Computed values

1. tetragonal ordered PdNiGe0.5Si0.5 in P4mm: RPA@PBEsol (remark: doubtful: it includes the strain energy of another functional's geometry) formation energy -0.53 eV/atom
2. monoclinic CaAl2O4 in P2_1/m: DFT-r2SCAN calculated smallest direct gap 5.882 eV